DFT results

D03-ordered triiron aluminide, +3.6% biaxial strain in the (111) plane, other dimensions held
functional: HSE06
remark: without LO-TO splitting
ω_max(Γ): 316 cm^-1

AlCoIrNi [Pmmm]
functional: SevenNet-0 (machine-learned potential)
remark: doubtful: it relaxed to a cell whose proportions differ from the given one's by over 8%; without LO-TO splitting
ω_max(Γ): 285 cm^-1